Simulation summary

| Compound | Space group | Case | Theory | Remark | Result |
|---|---|---|---|---|---|
| Si2N2O | Cmc21 | B on Si's site next to O on N's site, charge 0, C1 symmetry, local vibrational mode: the highest of 2, mainly a stretch of O-B | r2SCAN | its lab check passed, but had no case like this; may lie within the host's longitudinal optical band | isotope shift of the harmonic wavenumber (¹⁰B in place of ¹¹B at the defect's B) 29.6 cm-1 |
| Si3H8 adsorbed on Si-terminated PtSi(011) (axes b < a < c) precovered with 3.8 CH3 per nm² | - | simulation cell of 1.58 nm² in the surface plane | optB88-vdW//rev-vdW-DF2 | the same calculation in rev-vdW-DF2 missed its lab check on clean surfaces | adsorption energy (negative if bound) -0.68 eV; change in adsorption energy from the clean surface (positive if weaker) -0.09 eV |
| the aqueous cleavage of the Mo-O bond of MoO2(OH)-OMoO2OH (a cluster model of MoO3) by water | - | no further explicit waters, etchant at 1 mol/L, hydrolysis | ωB97M-V/C-PCM//B3LYP-D4 | this method missed its lab check; the metal has fewer neighbors than in many solids, so may react far more easily than its film; the metal may hold too few waters; ωB97M-V's barriers on metals are below measured ones; forms with a further bridge, which can be much lower, were left out | Gibbs energy barrier at 25 °C (largest rise from the reactants or any minimum reached first) 47.1 kJ/mol; log10 of the Eyring rate per bond in s⁻¹ (25 °C, in pure water) 4.5 |
| W segregated at the Σ3 (111)[1-10] symmetric tilt grain boundary in fcc Ir | - | 1 solute atom per 0.77 nm² | PBEsol | only its sign in r2SCAN was checked against measurements | Rice-Wang change in the work of separation per solute atom (negative if embrittling) (solute at its most stable site on either fracture surface) -0.24 eV |